Compound	Symmetry	Case	Theory	Remark	Result
rutile tin(IV) oxide	-	(001) in-plane biaxial strain of -1.5%	DFT (PBE)	-	strain-induced change in total energy 5.009 meV atom⁻¹; average in-plane stress (tensile positive) -4.166 GPa
Sc3AlN4	Pm	-3% biaxial strain in the (010) plane	HSE06 hybrid DFT	doubtful: it includes the strain energy of another functional's geometry	strain-induced change in total energy 8.983 meV atom⁻¹
ordered Ga₀.₅In₀.₅P₀.₅Sb₀.₅	R3m, rhombohedral	uniaxial strain ε = -1.6% along [0001]	rev-vdW-DF2	-	strain-induced change in total energy 2.275 meV atom⁻¹; longitudinal stress in uniaxial tension (+) or compression (−) -1.495 GPa
ordered Si₀.₅Ge₂.₅N₄	Pm, monoclinic	under uniaxial strain of +1.5% in the [001] direction, other dimensions fixed	DFT (PBEsol)	-	strain-induced change in total energy 2.612 meV atom⁻¹; longitudinal stress in uniaxial tension (+) or compression (−) 4.612 GPa
RuCuAg	I4mm	+1.5% biaxial strain in the (110) plane	PET-OMat-S (machine-learned potential)	-	strain-induced change in total energy 2.219 meV atom⁻¹; average in-plane stress (tensile positive) 1.634 GPa
Na2TaNbO6	Amm2	+0.8% uniaxial strain along [010]	MACE-MPA-0 (machine-learned potential)	-	strain-induced change in total energy 0.456 meV atom⁻¹; longitudinal stress in uniaxial tension (+) or compression (−) 1.415 GPa
rutile hafnium dioxide	P4₂/mnm, tetragonal	uniaxial strain ε = -1% along [100]	WC	-	strain-induced change in total energy 0.536 meV atom⁻¹; longitudinal stress in uniaxial tension (+) or compression (−) -1.270 GPa
ordered W₀.₅Mo₀.₅Se₂	P6̄m2, hexagonal	under biaxial strain of +1.5% in the (0001) plane, other dimensions fixed	PET-OMat-S+D3(BJ) (machine-learned potential)	-	strain-induced change in total energy 6.090 meV atom⁻¹; average in-plane stress (tensile positive) 3.191 GPa
Pt₃TiSi₄	Pm, monoclinic	(001) in-plane biaxial strain of +3%	DFT (PBE)	-	strain-induced change in total energy 17.66 meV atom⁻¹; average in-plane stress (tensile positive) 5.682 GPa
ordered Hf₀.₇₅Zr₀.₂₅C	Cmmm, orthorhombic	uniaxial strain ε = -1.5% along [100]	PET-MAD-S 1.6 (machine-learned potential)	-	strain-induced change in total energy 3.560 meV atom⁻¹; longitudinal stress in uniaxial tension (+) or compression (−) -6.029 GPa
ordered ScIn₀.₅Ga₀.₅O₃	P3̄m1, trigonal	(0001) in-plane biaxial strain of +1%	DFT-LDA	-	strain-induced change in total energy 2.963 meV atom⁻¹; average in-plane stress (tensile positive) 4.128 GPa
HfSnSeS3	-	sheet, +1.6% uniaxial strain in its plane, at right angles to a shortest lattice vector	DFT (PBE)	-	strain-induced change in total energy 1.601 meV atom⁻¹; uniaxial stress (tension positive) 0.867 N/m
ZrGa2-type Al₂Ti	-	sheared by +3.6% between the [010] and [100] axes	MACE-MPA-0 (machine-learned potential)	-	strain-induced change in total energy 6.057 meV atom⁻¹; τ_shear 3.420 GPa
ordered ScGa₀.₅Al₀.₅	Cmmm, orthorhombic	(100) in-plane biaxial strain of +1.6%	PET-OMAD-S (machine-learned potential)	-	strain-induced change in total energy 3.896 meV atom⁻¹; average in-plane stress (tensile positive) 2.062 GPa
ordered In₀.₂₅Ga₀.₂₅Al₀.₅As₀.₂₅P₀.₅Sb₀.₂₅	Pm, monoclinic	sheared by +0.75% between the [001] and [010] axes	DFT (PBEsol)	-	strain-induced change in total energy 0.119 meV atom⁻¹; τ_shear 0.210 GPa
ordered ZnS₀.₈Se₀.₂	R3m, rhombohedral	under uniaxial strain of +2% in the [0001] direction, other dimensions fixed	Stillinger-Weber (force field)	-	strain-induced change in total energy 2.949 meV atom⁻¹; longitudinal stress in uniaxial tension (+) or compression (−) 2.227 GPa
ordered Ga₀.₆Al₀.₄P₀.₂As₀.₈	R3m, rhombohedral	under uniaxial strain of +2% in the [0001] direction, other dimensions fixed	DFT (PBE)	-	strain-induced change in total energy 3.709 meV atom⁻¹; longitudinal stress in uniaxial tension (+) or compression (−) 2.642 GPa
BaSbCl	Cc, monoclinic	uniaxial strain ε = +0.5% along [010]	DFT (PBE)	-	strain-induced change in total energy 0.024 meV atom⁻¹; longitudinal stress in uniaxial tension (+) or compression (−) 0.041 GPa
BiNbSe4	-	sheet, -0.75% uniaxial strain in its plane, at right angles to a shortest lattice vector	DFT-LDA	-	strain-induced change in total energy 0.660 meV atom⁻¹; uniaxial stress (tension positive) -0.492 N/m
MoCrMg₂O₈	Amm2, orthorhombic	uniaxial strain ε = -1.5% along [100]	DFT (PBEsol)	-	strain-induced change in total energy 0.837 meV atom⁻¹; longitudinal stress in uniaxial tension (+) or compression (−) -1.204 GPa
ordered W₀.₇₅Mo₀.₂₅S₀.₅Se₁.₅	Pm, monoclinic	uniaxial strain ε = +3% along [010]	PET-MAD-S 1.6+D3(BJ) (machine-learned potential)	-	strain-induced change in total energy 10.47 meV atom⁻¹; longitudinal stress in uniaxial tension (+) or compression (−) 5.384 GPa
ordered In₀.₅Al₀.₅P₀.₅Sb₀.₅	R3m, rhombohedral	(0001) in-plane biaxial strain of -2.4%	DFT (PBEsol)	-	strain-induced change in total energy 10.44 meV atom⁻¹; average in-plane stress (tensile positive) -2.492 GPa
Pb₃S₂Se	I4/mmm, tetragonal	uniaxial strain ε = +1% along [001]	PET-OMAD-S (machine-learned potential)	-	strain-induced change in total energy 1.026 meV atom⁻¹; longitudinal stress in uniaxial tension (+) or compression (−) 1.208 GPa
GeSi₂N₄	Imma, orthorhombic	sheared by +3.38% between the [010] and [001] axes	DFT (PBEsol)	-	strain-induced change in total energy 9.050 meV atom⁻¹; τ_shear 9.684 GPa
ordered Ga₀.₂Al₀.₈P	R3m, rhombohedral	(0001) in-plane biaxial strain of +2%	GFN1-xTB (tight binding)	-	strain-induced change in total energy 7.711 meV atom⁻¹; average in-plane stress (tensile positive) 2.787 GPa
YScN2	P4/mmm	+2% uniaxial strain along [110]	DFT (PBEsol)	-	strain-induced change in total energy 4.833 meV atom⁻¹; longitudinal stress in uniaxial tension (+) or compression (−) 5.951 GPa
HfSSe	P3m1, trigonal	uniaxial strain ε = +0.75% along [11̄00]	DFT-LDA	-	strain-induced change in total energy 0.349 meV atom⁻¹; longitudinal stress in uniaxial tension (+) or compression (−) 0.981 GPa
alpha-tungstic oxide	P4/nmm, tetragonal	(001) in-plane biaxial strain of -2%	DFT (PBE)	-	strain-induced change in total energy 14.60 meV atom⁻¹; average in-plane stress (tensile positive) -8.001 GPa
Ti₂WNbO₈	Cm, monoclinic	under biaxial strain of +1% in the (001) plane, other dimensions fixed	CHGNet 0.3.0 (machine-learned potential)	-	strain-induced change in total energy 2.370 meV atom⁻¹; average in-plane stress (tensile positive) 2.653 GPa
β-carborundum	-	(110) in-plane biaxial strain of +1.5%	PET-OMat-S (machine-learned potential)	-	strain-induced change in total energy 7.730 meV atom⁻¹; average in-plane stress (tensile positive) 7.640 GPa
rubidium auride	Pm3̄m, cubic	under biaxial strain of -4.5% in the (001) plane, other dimensions fixed	r2SCAN meta-GGA	-	strain-induced change in total energy 18.24 meV atom⁻¹; average in-plane stress (tensile positive) -2.007 GPa
rosiaite-type lead metaantimonate	-	(112̄0) in-plane biaxial strain of +1%	DFT (PBE)	-	strain-induced change in total energy 1.209 meV atom⁻¹; average in-plane stress (tensile positive) 1.427 GPa